DFT-HSE06 gives a regular C-C bond with added F near the interface of SiO2 on the polar faces of 4H-SiC (model 4) (1.1 Å into the 4H-SiC from interface 1, the Si face, (0001), of 4H-SiC against SiO2) (remark: one site in one model; the passivant doesn't stay bonded at the defect; the defect moves or rebonds away from this site; this method missed its lab check) a Fermi contact term of the C-13 hyperfine interaction on the highest-spin-density atom, charge state 0 of 178.1 MHz.